Calculated properties

| compound | system | functional | remark | result |
|---|---|---|---|---|
| hydroxylated wz-ZnO(0001) with 5.6 OH per nm² in bridging positions | band of the bend of OH bonded to three Zn (the higher in wavenumber of 2 such; 2 modes per cell) at the reacting site before the step O-H* + SiMe3(NMe2) → O-SiMe3* + HNMe2, 1.1 nm² cell | DFT (PBEsol) | not checked against measurements; the slab has an unscreened polarization field; rough, from few k-points | infrared intensity per cell, sum of the two in-plane polarizations 110 km/mol |
| transition state in the aqueous cleavage of the Ti-N bond of Ti(OOH)(OH)2-NHTi(OH)3 (a cluster model of titanium nitride in peroxide) by water | 3 further explicit waters, in pure water, hydrolysis; at this point: Ti-O forms, Ti-N breaks and H transfer | B3LYP-D4/C-PCM | - | interatomic distance r(Ti-N) for the bond to the departing group 3.022 Å; abs(ν$_{imag}$) 89 cm^-1; internuclear distance of the nascent Ti–O bond 2.095 Å; entering group–reaction centre–leaving group angle 87 deg |